Calculated properties

Within r2SCAN, NiPd3Se4 (P42/m) is found to have a Ni 3d partial density of states at the Fermi level per eV per Ni atom of 0.13, a Pd 4d partial density of states at the Fermi level per eV per Pd atom of 0.020 and a Se 4p partial density of states at the Fermi level per eV per Se atom of 0.034.
Within r2SCAN, Sc5Ir6In (Immm) is found to have a Sc 3d partial density of states at the Fermi level per eV per Sc atom of 0.039, an Ir 5d partial density of states at the Fermi level per eV per Ir atom of 0.12, an In 5s partial density of states at the Fermi level per eV per In atom of 0.004 and an In 5p partial density of states at the Fermi level per eV per In atom of 0.14.
rhombohedral ZnCu$_{2}$PtSc$_{4}$ (R$\bar{3}$m) was studied in r2SCAN, where its Sc 3d partial density of states at the Fermi level per eV per Sc atom equals 0.67, its Pt 5d partial density of states at the Fermi level per eV per Pt atom equals 0.11, its Cu 3d partial density of states at the Fermi level per eV per Cu atom equals 0.097 and its Zn 3d partial density of states at the Fermi level per eV per Zn atom equals 0.014.
Within r2SCAN, hexagonal Tl$_{3}$Pt$_{2}$Gd$_{3}$ (P$\bar{6}$2m) is found to have a Gd 5d partial density of states at the Fermi level per eV per Gd atom of 0.63, a Gd 4f partial density of states at the Fermi level per eV per Gd atom of 0.050, a Pt 5d partial density of states at the Fermi level per eV per Pt atom of 0.13, a Tl 6s partial density of states at the Fermi level per eV per Tl atom of 0.032 and a Tl 6p partial density of states at the Fermi level per eV per Tl atom of 0.45.